Simulation summary

Task: estimate the DD-PBE0 on HSE06 geometries result for a Mn atom occupying a Ga lattice site (MnGa) in monoclinic IGZO (P2/m, no. 10) (row-ordered Ga/Zn, charge state -1, S = 5/2, approximate Cs symmetry).
Answer: total spin population on the Ga atoms 0.01 electrons, total spin population on the In atoms 0.01 electrons, total spin population on the Mn atoms 4.63 electrons, total spin population on the O atoms 0.33 electrons and total spin population on the Zn atoms 0.02 electrons